{"compound": "(NHXeSF5)(AsF6)", "space_group": "P-1", "method": "r2SCAN+rVV10", "Bader volume averaged over As sites [Å³]": 5.0, "Bader volume averaged over N sites [Å³]": 12.5, "Bader volume averaged over H sites [Å³]": 2.3, "Bader volume averaged over Xe sites [Å³]": 32.0, "Bader volume averaged over S sites [Å³]": 3.2, "Bader volume averaged over F sites [Å³]": 14.1}
{"compound": "VRhPd2", "space_group": "Pmmn, No. 59", "method": "r²SCAN", "V 3d electron count per atom (filled states)": 3.7, "band center ε_3d − EF of occupied V states [eV]": -2.16, "Rh 4d electron count per atom (filled states)": 8.3, "band center ε_4d − EF of occupied Rh states [eV]": -2.74, "Pd 4d electron count per atom (filled states)": 9.2, "band center ε_4d − EF of occupied Pd states [eV]": -3.44}
{"compound": "ordered Cs0.5Na0.5MgAs", "space_group": "P4mm, No. 99", "method": "r2SCAN+rVV10 shifted to the HSE06 gap", "RI (long-wavelength limit)": 2.60, "electronic dielectric constant": 6.75, "n at 589 nm": 3.04, "double refraction at long wavelengths": 0.009, "optical anisotropy Δn (589 nm)": 0.291, "energy at which direct absorption first reaches 1 per micrometre [eV]": 1.55}
{"compound": "CaPd6Sb", "space_group": "P4/mmm, No. 123", "method": "r²SCAN", "interband ε2 at 0.5 eV": 31, "interband ε2 at 0.75 eV": 36, "interband ε2 at 1 eV": 38, "interband ε2 at 1.25 eV": 33, "interband ε2 at 1.5 eV": 32, "interband ε2 at 2 eV": 24}